Computed values

Crystal	Symmetry	Case	Theory	Calculated energy gap [eV]	measured
(0001) Pt₂Sn₃ surface	P6₃/mmc, #194	19.5 Å thick film	PBEsol	0.00	-
hexagonal diamond Si	-	-	PBEsol	0.30	optical gap = 1.2 eV (4H, single crystal)
(101̄0) L11 CuNi surface	-	6.4 Å thick film	PBEsol	0.00	-
AlGeO₄Rb	P6₃, #173	-	HSE06@PBE	5.52	-
zinc-blende GeSi	F4̄3m, #216	-	PBE0	1.84	Si0.5Ge0.5 (alloy, amorphous): optical gap = 1.43 eV (film, hydrogenated a-Si,Ge:H, about 50 at.% Ge, magnetron sputtered, Tauc plot)
La2Ni2I	P-6m2	-	LDA	0.00	-
(112̄0) CMoW surface	P3m1, #156	7.6 Å thick film	PBE	0.00	-
Nb₂SSe₂Te	-	nanosheet	WC	0.00	-